Formula, Symmetry, Theory, Result
InGaTe5, I-4, r2SCAN+rVV10, net spin moment 0.00 μB/atom
"GaAs, doped with 10^20 cm⁻³ Be, grown at 900 °C with anion share 0.65", -, HSE (33% exact exchange) defect energies in mass action, log10 of the hole concentration in cm⁻³ 20.00; supersaturation expressed as a chemical potential difference -0.00591 eV